Task: estimate the r2SCAN+D4 result for Ga2 P1 Sb1 [P-4m2, #115] (in the Ga₂AsSb lattice).
Answer: calculated smallest direct gap 0.296 eV

Task: estimate the GGA-PBE result for Al1 Ga1 In4 P6 [Pm, #6] (-1.5% axial strain in the [100] direction).
Answer: calculated smallest direct gap 0.840 eV